Calculated properties

ScNbS4 (space group C2/m), conduction electrons by r2SCAN + spin-orbit coupling (remark: The undoped crystal's own electrons and holes change the coefficient by 10 μV/K or more up to 10¹⁹ per cm³ at 300 K, up to 10²⁰ at 600 K and up to 10²⁰ at 900 K, and the second set's often at heavier doping and lower temperature too. Those values hang on the gap, and on giving electrons and holes the same relaxation time. r2SCAN usually makes a gap too narrow. HSE06 gives these bands a gap of 0.32 eV) -> S at carrier concentration 1e+18 cm⁻³ and T = 900 K -13 μV K⁻¹, S at carrier concentration 1e+19 cm⁻³ and T = 900 K -18 μV K⁻¹, S at carrier concentration 1e+20 cm⁻³ and T = 900 K -60 μV K⁻¹, S at carrier concentration 1e+21 cm⁻³ and T = 900 K -85 μV K⁻¹
SrNbO2N (space group Ima2), holes by r2SCAN + spin-orbit coupling -> S at carrier concentration 1e+18 cm⁻³ and T = 900 K 781 μV K⁻¹, S at carrier concentration 1e+19 cm⁻³ and T = 900 K 583 μV K⁻¹, S at carrier concentration 1e+20 cm⁻³ and T = 900 K 385 μV K⁻¹, S at carrier concentration 1e+21 cm⁻³ and T = 900 K 186 μV K⁻¹
CaAu2F12 (space group C2), electrons by r2SCAN + spin-orbit coupling (remark: The electrons are so heavy that they may hop rather than move in bands, which the calculation assumes) -> S at carrier concentration 1e+18 cm⁻³ and T = 900 K -840 μV K⁻¹, S at carrier concentration 1e+19 cm⁻³ and T = 900 K -642 μV K⁻¹, S at carrier concentration 1e+20 cm⁻³ and T = 900 K -444 μV K⁻¹, S at carrier concentration 1e+21 cm⁻³ and T = 900 K -244 μV K⁻¹
pyrite-type platinum dibismuthide, conduction electrons by r2SCAN + spin-orbit coupling (remark: The undoped crystal's own electrons and holes change the coefficient by 10 μV/K or more up to 10²¹ per cm³ at 300 K, up to 10²¹ at 600 K and up to 10²¹ at 900 K, and the second set's often at heavier doping and lower temperature too. Those values, of which some even have their sign reversed, hang on the overlap, and on giving electrons and holes the same relaxation time. HSE06 gives these bands no gap) -> S at carrier concentration 1e+18 cm⁻³ and T = 900 K 3 μV K⁻¹, S at carrier concentration 1e+19 cm⁻³ and T = 900 K 3 μV K⁻¹, S at carrier concentration 1e+20 cm⁻³ and T = 900 K -1 μV K⁻¹, S at carrier concentration 1e+21 cm⁻³ and T = 900 K -34 μV K⁻¹
ZrP2S6 (space group P4_2/m), mobile holes (h⁺) by r2SCAN + spin-orbit coupling -> S at carrier concentration 1e+18 cm⁻³ and T = 900 K 723 μV K⁻¹, S at carrier concentration 1e+19 cm⁻³ and T = 900 K 525 μV K⁻¹, S at carrier concentration 1e+20 cm⁻³ and T = 900 K 327 μV K⁻¹, S at carrier concentration 1e+21 cm⁻³ and T = 900 K 133 μV K⁻¹
Cs2LiVS4 (space group Fddd), conduction electrons by r2SCAN + spin-orbit coupling -> S at carrier concentration 1e+18 cm⁻³ and T = 900 K -733 μV K⁻¹, S at carrier concentration 1e+19 cm⁻³ and T = 900 K -535 μV K⁻¹, S at carrier concentration 1e+20 cm⁻³ and T = 900 K -339 μV K⁻¹, S at carrier concentration 1e+21 cm⁻³ and T = 900 K -160 μV K⁻¹
Mg3Se2S (space group Immm), mobile holes (h⁺) by HSE06 + spin-orbit coupling -> S at carrier concentration 1e+18 cm⁻³ and T = 900 K 720 μV K⁻¹, S at carrier concentration 1e+19 cm⁻³ and T = 900 K 522 μV K⁻¹, S at carrier concentration 1e+20 cm⁻³ and T = 900 K 326 μV K⁻¹, S at carrier concentration 1e+21 cm⁻³ and T = 900 K 151 μV K⁻¹
ZnInAlTe3Se (space group P1), conduction electrons by r2SCAN + spin-orbit coupling -> S at carrier concentration 1e+18 cm⁻³ and T = 900 K -622 μV K⁻¹, S at carrier concentration 1e+19 cm⁻³ and T = 900 K -425 μV K⁻¹, S at carrier concentration 1e+20 cm⁻³ and T = 900 K -241 μV K⁻¹, S at carrier concentration 1e+21 cm⁻³ and T = 900 K -98 μV K⁻¹
LiGeNbO5 (space group Pnma), conduction electrons by HSE06 + spin-orbit coupling -> S at carrier concentration 1e+18 cm⁻³ and T = 900 K -799 μV K⁻¹, S at carrier concentration 1e+19 cm⁻³ and T = 900 K -601 μV K⁻¹, S at carrier concentration 1e+20 cm⁻³ and T = 900 K -403 μV K⁻¹, S at carrier concentration 1e+21 cm⁻³ and T = 900 K -210 μV K⁻¹
YAgP2S6 (space group P-31c), mobile holes (h⁺) by r2SCAN + spin-orbit coupling -> S at carrier concentration 1e+18 cm⁻³ and T = 900 K 819 μV K⁻¹, S at carrier concentration 1e+19 cm⁻³ and T = 900 K 620 μV K⁻¹, S at carrier concentration 1e+20 cm⁻³ and T = 900 K 422 μV K⁻¹, S at carrier concentration 1e+21 cm⁻³ and T = 900 K 225 μV K⁻¹
Ag3TaS4 (space group P-43m), mobile holes (h⁺) by r2SCAN + spin-orbit coupling -> S at carrier concentration 1e+18 cm⁻³ and T = 900 K 740 μV K⁻¹, S at carrier concentration 1e+19 cm⁻³ and T = 900 K 541 μV K⁻¹, S at carrier concentration 1e+20 cm⁻³ and T = 900 K 345 μV K⁻¹, S at carrier concentration 1e+21 cm⁻³ and T = 900 K 158 μV K⁻¹
CuSi2P3 (space group Cc), holes by HSE06 + spin-orbit coupling -> S at carrier concentration 1e+18 cm⁻³ and T = 900 K 523 μV K⁻¹, S at carrier concentration 1e+19 cm⁻³ and T = 900 K 463 μV K⁻¹, S at carrier concentration 1e+20 cm⁻³ and T = 900 K 268 μV K⁻¹, S at carrier concentration 1e+21 cm⁻³ and T = 900 K 90 μV K⁻¹
thallous chlorate (space group R3m), conduction electrons by HSE06 + spin-orbit coupling -> S at carrier concentration 1e+18 cm⁻³ and T = 900 K -754 μV K⁻¹, S at carrier concentration 1e+19 cm⁻³ and T = 900 K -556 μV K⁻¹, S at carrier concentration 1e+20 cm⁻³ and T = 900 K -360 μV K⁻¹, S at carrier concentration 1e+21 cm⁻³ and T = 900 K -178 μV K⁻¹
Hf2Pd2AlBi (space group I-42d), electrons by HSE06 + spin-orbit coupling -> S at carrier concentration 1e+18 cm⁻³ and T = 900 K -146 μV K⁻¹, S at carrier concentration 1e+19 cm⁻³ and T = 900 K -314 μV K⁻¹, S at carrier concentration 1e+20 cm⁻³ and T = 900 K -262 μV K⁻¹, S at carrier concentration 1e+21 cm⁻³ and T = 900 K -111 μV K⁻¹
RuSi2 (space group Cmce), conduction electrons by HSE06 + spin-orbit coupling -> S at carrier concentration 1e+18 cm⁻³ and T = 900 K -720 μV K⁻¹, S at carrier concentration 1e+19 cm⁻³ and T = 900 K -547 μV K⁻¹, S at carrier concentration 1e+20 cm⁻³ and T = 900 K -355 μV K⁻¹, S at carrier concentration 1e+21 cm⁻³ and T = 900 K -191 μV K⁻¹
BaAgBiSe3 (space group P2_1/m), conduction electrons by HSE06 + spin-orbit coupling -> S at carrier concentration 1e+18 cm⁻³ and T = 900 K -525 μV K⁻¹, S at carrier concentration 1e+19 cm⁻³ and T = 900 K -359 μV K⁻¹, S at carrier concentration 1e+20 cm⁻³ and T = 900 K -167 μV K⁻¹, S at carrier concentration 1e+21 cm⁻³ and T = 900 K -28 μV K⁻¹
strontium hydride bromide (space group P4/nmm), mobile holes (h⁺) by r2SCAN + spin-orbit coupling -> S at carrier concentration 1e+18 cm⁻³ and T = 900 K 746 μV K⁻¹, S at carrier concentration 1e+19 cm⁻³ and T = 900 K 548 μV K⁻¹, S at carrier concentration 1e+20 cm⁻³ and T = 900 K 355 μV K⁻¹, S at carrier concentration 1e+21 cm⁻³ and T = 900 K 191 μV K⁻¹
SrBiVO5 (space group P-1), electrons by r2SCAN + spin-orbit coupling -> S at carrier concentration 1e+18 cm⁻³ and T = 900 K -774 μV K⁻¹, S at carrier concentration 1e+19 cm⁻³ and T = 900 K -576 μV K⁻¹, S at carrier concentration 1e+20 cm⁻³ and T = 900 K -377 μV K⁻¹, S at carrier concentration 1e+21 cm⁻³ and T = 900 K -175 μV K⁻¹
NaBaIrH6 (space group F-43m), conduction electrons by r2SCAN + spin-orbit coupling -> S at carrier concentration 1e+18 cm⁻³ and T = 900 K -681 μV K⁻¹, S at carrier concentration 1e+19 cm⁻³ and T = 900 K -483 μV K⁻¹, S at carrier concentration 1e+20 cm⁻³ and T = 900 K -288 μV K⁻¹, S at carrier concentration 1e+21 cm⁻³ and T = 900 K -116 μV K⁻¹
Tl2SiSe3 (space group P-1), mobile holes (h⁺) by HSE06 + spin-orbit coupling -> S at carrier concentration 1e+18 cm⁻³ and T = 900 K 694 μV K⁻¹, S at carrier concentration 1e+19 cm⁻³ and T = 900 K 496 μV K⁻¹, S at carrier concentration 1e+20 cm⁻³ and T = 900 K 300 μV K⁻¹, S at carrier concentration 1e+21 cm⁻³ and T = 900 K 123 μV K⁻¹
HgBeTe2 (space group Cm), conduction electrons by HSE06 + spin-orbit coupling -> S at carrier concentration 1e+18 cm⁻³ and T = 900 K -644 μV K⁻¹, S at carrier concentration 1e+19 cm⁻³ and T = 900 K -448 μV K⁻¹, S at carrier concentration 1e+20 cm⁻³ and T = 900 K -260 μV K⁻¹, S at carrier concentration 1e+21 cm⁻³ and T = 900 K -103 μV K⁻¹
CsCu2Sc3Te6 (space group C2/m), mobile holes (h⁺) by HSE06 + spin-orbit coupling -> S at carrier concentration 1e+18 cm⁻³ and T = 900 K 108 μV K⁻¹, S at carrier concentration 1e+19 cm⁻³ and T = 900 K 247 μV K⁻¹, S at carrier concentration 1e+20 cm⁻³ and T = 900 K 144 μV K⁻¹
CaZn2F6 (space group C2/m), electrons by r2SCAN + spin-orbit coupling -> S at carrier concentration 1e+18 cm⁻³ and T = 900 K -562 μV K⁻¹, S at carrier concentration 1e+19 cm⁻³ and T = 900 K -364 μV K⁻¹, S at carrier concentration 1e+20 cm⁻³ and T = 900 K -178 μV K⁻¹
Sr2P2TeO9 (space group P-1), holes by r2SCAN + spin-orbit coupling (remark: The holes are so heavy that they may hop rather than move in bands, which the calculation assumes) -> S at carrier concentration 1e+18 cm⁻³ and T = 900 K 775 μV K⁻¹, S at carrier concentration 1e+19 cm⁻³ and T = 900 K 576 μV K⁻¹, S at carrier concentration 1e+20 cm⁻³ and T = 900 K 378 μV K⁻¹, S at carrier concentration 1e+21 cm⁻³ and T = 900 K 180 μV K⁻¹